Crystal, Space group, Method, Result
Pb3ZrTi2O9, P4/mmm, DFT-r2SCAN, hole effective mass mh* harmonically averaged over directions 0.453 m_0
Hf2CoPt3Si4, C222, PET-OMat-S (machine-learned potential), Voigt–Reuss–Hill shear modulus 67.44 GPa; VRH-averaged elastic modulus E 180.2 GPa